Simulation summary

* CaSi (Cmcm), 0.2 at.% Si-rich: RPBE + dilute-defect thermodynamics (remark: the same calculation in r2SCAN missed its lab check on diffusion in compounds; a lower path may exist) E$_a$ = E$_f$ + E$_m$ for diffusion along [001] mediated by Si antisite-vacancy pairs at 300 °C, effective value 0.80 eV, c-axis effective activation energy for diffusion mediated by Si interstitials at 300 °C, E$_f$ + E$_m$ 1.62 eV
* nitrogen substituting for oxygen in amorphous indium gallium zinc oxide (In:Ga:Zn = 1:4:1), O site originally coordinated by two Zn (1.96, 1.98 Å), one Ga (2.02 Å) and one In (2.17 Å): r²SCAN (remark: a learned potential made the glass; not checked against measurements, and a related check on crystals missed; a single hole may be bound too weakly; one site in one model; includes a lasting rearrangement of the glass) (0/+) defect level below the bottom of the conduction band 0.57 eV, (0/+) defect level above the top of the valence band 1.21 eV
* cyclo[C(CH$_2$)CCCCHCH](ads) + O(ads) → cyclo[C(CH)CCCCHCH](ads) + OH(ads) on Ru(10$\bar{1}$5): harmonic transition-state theory on optB88-vdW//rev-vdW-DF2 (remark: the same calculation in rev-vdW-DF2 missed its lab check on barriers) log10 of the forward rate constant in site⁻¹ s⁻¹ at 200 °C and unit coverages -1.9, log10 of the forward rate constant in site⁻¹ s⁻¹ at 300 °C and unit coverages 0.7, log10 of the forward rate constant in site⁻¹ s⁻¹ at 400 °C and unit coverages 2.6, base-10 logarithm of the per-site reverse rate constant in s⁻¹ at 300 °C and unit coverages 4.8
* gas-phase reaction Hf(CH3)2Cp2 + cyclo[OSiH2OSiH2OSiH2] → Hf(OSiH2OSiH2OSiH2CH3)(CH3)Cp2, second reactant: a molecular model of a siloxane ring of three Si; surface modeled: silica: PW6B95-D3(BJ)//ωB97X-D3(BJ) (remark: not checked against measurements) enthalpic barrier at 298 K from infinitely separated reactants along the singlet reaction path 53.3 kJ mol⁻¹